Simulation summary

| Compound | Space group | Method | Computed band gap [eV] |
|---|---|---|---|
| Cs₄V₂O₇ | C2/m | HSE06 hybrid DFT | 5.1 |
| Zn2MnTe3 | P3m1 | r2SCAN+rVV10 | 1.8 |
| Cs₂PdF₆ | Fm3̄m | HSE06 hybrid DFT | 4.6 |
| Ba₃CaSn₂O₉ | P3̄m1 | r2SCAN meta-GGA | 0.0 |